| Crystal | Symmetry | Case | Method | Remark | Result |
|---|---|---|---|---|---|
| V_O defect in amorphous In-Ga-Zn oxide, In/Ga/Zn = 2/1/2 | - | mean value over the sites | HISS | a learned potential made the glass; not checked against measurements; leaves out sites that trap nothing, so probably too deep for the whole film; some of its traps are shallow in r2SCAN, and may ionise in a larger cell | E_CBM - E(2+/0) -0.08 eV; energy of the conduction band minimum relative to the (+2/0) transition level, after any downhill hop at each charge -0.22 eV |
| an adatom of Zr on free-standing monolayer h-BN | - | - | r²SCAN+rVV10 | the conduction band edge is a weakly bound state; such values missed their lab check | E_CBM - E(2+/1+) 6.84 eV; donor ionization energy (1+/0) 3.28 eV |
| interstitial O in amorphous InGaZnO4 (cooling rate of 270 × 10¹² K/s) | - | at a site where it rests at charge 0 as a peroxide ion, with O bonded to Zn at 2.01 Å, Zn at 2.05 Å, In at 2.34 Å, and O bonded to Zn at 2.06 Å, Ga at 2.14 Å | DD-PBE0 | a learned potential made the glass; not checked against measurements, and a related check on crystals missed; a single hole may be bound too weakly; one site in one model; a lower form of another sort isn't counted | E_CBM - E(1-/2-) 1.90 eV; E(1-/2-) - E_VBM 1.47 eV |
| substitutional fluorine impurity (F_O) in an amorphous oxide of Ga and Zn in the atomic ratio 1:1 | - | mean value over the sites | HSE06 | a learned potential made the glass; not checked against measurements; some of its traps are shallow in r2SCAN, and may ionise in a larger cell | E_CBM - E(1+/1-) -0.21 eV |
| O_i in a-In-Zn-O (In:Zn = 5:1) | - | at a site where it sits at charge 0 as a peroxide ion, one O bonded to Zn at 2.02 and 2.04 Å and In at 2.26 Å, the other O to In at 2.14 and 2.15 Å | HSE06 | a learned potential made the glass; not checked against measurements, and a related check on crystals missed; a single hole may be bound too weakly; one site in one model; includes a lasting rearrangement of the glass | E_CBM - E(0/1-) 0.75 eV; E_CBM - E(1-/2-) 0.29 eV; acceptor ionization energy (0/1-) 1.15 eV; E(1-/2-) - E_VBM 1.62 eV |
| H_i in a-In-Hf-O (In:Hf = 5:1) | - | number of atoms: 155, sample index: 4 | HSE06 | a learned potential made the glass; not checked against measurements; the RPA puts such levels lower in energy | thermodynamic transition level (+1/-1) below E_C (most favorable site per charge state, only hydride configurations at q = -1) -0.97 eV; defect level +1/-1 below E_C (positive = below the CBM), with each charge state at its minimum-energy site -0.20 eV |
| an O vacancy holding two H in amorphous In-Ga oxide (In:Ga = 1:5) | - | mean over sites | r2SCAN | a learned potential made the glass; not checked against measurements; the RPA puts such levels lower in energy | E_CBM - E(2+/0) -0.27 eV; energy of the conduction band minimum relative to the (+2/0) transition level, after any downhill hop at each charge -0.25 eV |
| Cl_O in amorphous In-Ga-Zn-O (In:Ga:Zn = 1:3:2) | - | mean value over the sites | HSE06 (relaxed in HSE06) | a learned potential made the glass; not checked against measurements; some of its traps are shallow in r2SCAN, and may ionise in a larger cell | E_CBM - E(1+/1-) -0.18 eV |
| t-Te | - | Zn_i | DD-RSH-CAM | an unsure finite-size correction; a lower state may be missing; spin-orbit coupling matters here, and is left out; a charge may not be stable; this method missed its lab check | E_CBM - E(2+/0) 0.12 eV |
| interstitial O in amorphous In-Ga oxide (In:Ga = 3:1) | - | at a site where it rests at charge 0 as a peroxide ion, with O bonded to In at 2.09 Å, In at 2.23 Å, and O bonded to In at 2.20 Å, In at 2.22 Å | DD-PBE0 | a learned potential made the glass; not checked against measurements, and a related check on crystals missed; a single hole may be bound too weakly; one site in one model | E_CBM - E(1-/2-) 1.36 eV |
| V_O defect in amorphous In-Ga-Zn oxide, In/Ga/Zn = 1/3/6 | - | mean value over the sites | r2SCAN | a learned potential made the glass; not checked against measurements; the RPA puts such levels lower in energy; some of its traps are shallow in r2SCAN, and may ionise in a larger cell | E_CBM - E(2+/0) -0.17 eV |
| O_i in a-In-Zn-O (In:Zn = 2:1) | - | at a site where it relaxes in charge state 0 to a peroxide ion, with O–In bonds of 2.21 and 2.37 Å on one O and 2.18 and 2.18 Å on the other | HSE06 | a learned potential made the glass; not checked against measurements, and a related check on crystals missed; a single hole may be bound too weakly; one site in one model; includes a lasting rearrangement of the glass | E_CBM - E(0/1-) -0.20 eV; E_CBM - E(1-/2-) 1.36 eV; acceptor ionization energy (0/1-) 2.14 eV; E(1-/2-) - E_VBM 0.59 eV |
| ferroelectric LiNbO3 | - | Ru_Nb | HSE06 | less sure for a partly filled d or f shell; the host's gap is unsure | E_CBM - E(2-/3-) 1.06 eV |
| O_i in a-Ga-Zn-O (Ga:Zn = 5:1) | - | mean value over the sites | HSE06 (relaxed in HSE06) | a learned potential made the glass; not checked against measurements, and a related check on crystals missed; the RPA puts such levels lower in energy | E_CBM - E(0/2-) 1.71 eV |
| ferroelectric LiTaO3 | - | Zn_Li | HSE06 | a less sure level; may be too deep; the host's gap is unsure; this method missed its lab check | donor ionization energy (1+/0) 0.18 eV |
| 2H-WSe2 (monolayer, free-standing), defect: NH2_Se | - | - | r²SCAN+rVV10 | such values missed their lab check | E_CBM - E(0/1-) -0.24 eV |
| interstitial O in amorphous In-Ga-Zn-O with an In:Ga:Zn atomic ratio of 2:3:1 | - | site stable as a peroxide at charge 0, O coordinated by Ga (1.90 Å) and In (2.16 Å), its partner O by Ga (1.94 Å) and Zn (2.18 Å) | r2SCAN | a learned potential made the glass; not checked against measurements, and a related check on crystals missed; the RPA puts such levels lower in energy; one site in one model; includes a lasting rearrangement of the glass | E_CBM - E(0/2-) 1.23 eV |
| interstitial H in amorphous In-Sn oxide (In:Sn = 9:1) | - | mean over sites | r2SCAN | a learned potential made the glass; not checked against measurements; the RPA puts such levels lower in energy | +1/-1 charge-state transition level measured downward from the CBM (non-hydride configurations excluded at -1) -1.60 eV |
| interstitial H in amorphous In-Sn-Zn-O with an In:Sn:Zn atomic ratio of 4:1:1 | - | sample-averaged value | DD-PBE0 | a learned potential made the glass; not checked against measurements; some of its traps are shallow in r2SCAN, and may ionise in a larger cell | defect level +1/-1 below E_C (positive = below the CBM), with each charge state at its minimum-energy site -0.70 eV |
| Cl_O in amorphous In-Ga-Zn-O (In:Ga:Zn = 1:1:2) | - | O site originally coordinated by three Zn (1.93, 2.01, 2.11 Å) and one In (2.08 Å) | HSE06 | a learned potential made the glass; not checked against measurements; one site in one model; one of its charges may have a lower form; the ion has left its site, so it's more like an interstitial near a neutral vacancy; includes a lasting rearrangement of the glass | E_CBM - E(1+/1-) -0.39 eV |
| O_i in a-In-Ga-O (In:Ga = 1:1) | - | where, in charge state 0, a peroxide bond joins an O lying 2.00 Å from Ga and 2.16 Å from In to an O lying 2.22, 2.34 and 2.53 Å from three In atoms | r2SCAN | a learned potential made the glass; not checked against measurements, and a related check on crystals missed; the RPA puts such levels lower in energy; one site in one model; includes a lasting rearrangement of the glass | E_CBM - E(0/2-) 1.01 eV |
| single H trapped at an O vacancy in amorphous In–Ge–O with an In:Ge cation ratio of 5:1 | - | mean value over the sites | r2SCAN | a learned potential made the glass; not checked against measurements; the RPA puts such levels lower in energy; some of its traps are shallow in r2SCAN, and may ionise in a larger cell | E_CBM - E(1+/1-) -1.06 eV; energy of the conduction band minimum relative to the (+1/-1) transition level, after any downhill hop at each charge -1.27 eV |
| an O vacancy in amorphous In-Zn oxide (In:Zn = 1:2) | - | 156-atom sample no. 5 | HSE06 | a learned potential made the glass; not checked against measurements; the RPA puts such levels lower in energy | defect level +2/0 below E_C (positive = below the CBM), with each charge state at its minimum-energy site -0.40 eV |
| interstitial H in amorphous In-W oxide (In:W = 14:1) | - | 156-atom sample no. 4 | HISS | a learned potential made the glass; not checked against measurements; corrected for the glass's own relaxation | thermodynamic transition level (+1/-1) below E_C (most favorable site per charge state, only hydride configurations at q = -1) -0.76 eV |
| interstitial O in amorphous In-Ga-Zn oxide (In:Ga:Zn = 5:1:6) | - | at a site where it rests at charge 0 as a peroxide ion, with O bonded to Zn at 1.97 Å, Zn at 1.99 Å, and O bonded to In at 2.15 Å, In at 2.24 Å | DD-PBE0 | a learned potential made the glass; not checked against measurements, and a related check on crystals missed; one site in one model; includes a lasting rearrangement of the glass | E_CBM - E(0/2-) 0.93 eV |
| B-Nb2O5 | C2/c, #15 | W_Nb | HSE06 | spin-orbit coupling matters here, and is left out; less sure for a partly filled d or f shell; a lower state may be missing; a charge may not be stable; the host's gap is unsure | E_CBM - E(0/1-) 0.02 eV |
| interstitial O in amorphous In-Ga oxide (In:Ga = 1:2) | - | at a site where it rests at charge 0 as a peroxide ion, with O bonded to Ga at 1.95 Å, In at 2.18 Å, and O bonded to In at 2.14 Å, In at 2.15 Å | HSE06 (relaxed in HSE06) | a learned potential made the glass; not checked against measurements, and a related check on crystals missed; the RPA puts such levels lower in energy; one site in one model; includes a lasting rearrangement of the glass | E_CBM - E(0/2-) 1.06 eV |
| interstitial H in amorphous In2O3 (in cells of 150 atoms) | - | mean over samples | HSE06 (relaxed in HSE06) | a learned potential made the glass; not checked against measurements; the RPA puts such levels lower in energy | thermodynamic transition level (+1/-1) below E_C (most favorable site per charge state, only hydride configurations at q = -1) -1.48 eV |
| O2_i molecule in a-In-Ga-Zn-O at an In:Ga:Zn atomic ratio of 1:4:1 | - | void-adjacent site where it sits as triplet O2 in charge state 0, one O not bonded to any metal, the other bonded to In at 2.50 Å | DD-PBE0 | a learned potential made the glass; not checked against measurements, and a related check on crystals missed; one site in one model | E_CBM - E(0/2-) 1.41 eV; E_CBM - E(0/1-) 1.49 eV; E_CBM - E(1-/2-) 1.32 eV |
| interstitial O in amorphous In-Ga-Zn-O with an In:Ga:Zn atomic ratio of 3:1:1 | - | site whose q = 0 relaxed structure is a peroxide, cation distances 2.23 Å (In) and 2.26 Å (In) for one O, 2.08 Å (In) and 2.14 Å (Ga) for the other | r2SCAN | a learned potential made the glass; not checked against measurements, and a related check on crystals missed; a single hole may be bound too weakly; one site in one model; includes a lasting rearrangement of the glass | E_CBM - E(0/1-) 0.02 eV; E_CBM - E(1-/2-) 0.68 eV; acceptor ionization energy (0/1-) 1.29 eV; E(1-/2-) - E_VBM 0.63 eV |
| BiSbTe3 | P2/m, #10 | Ta_Bi, ordered phase of the alloy | HSE06 | an unsure finite-size correction; spin-orbit coupling matters here, and is left out; less sure for a partly filled d or f shell; a charge may not be stable; this method missed its lab check | donor ionization energy (1+/0) 0.11 eV |
| N on O's site in amorphous In-Ga-Zn oxide (In:Ga:Zn = 4:1:1) | - | at an O site originally bonded to In at 2.04 Å, In at 2.09 Å, In at 2.12 Å | HISS | a learned potential made the glass; not checked against measurements, and a related check on crystals missed; one site in one model | E_CBM - E(1+/1-) 0.54 eV |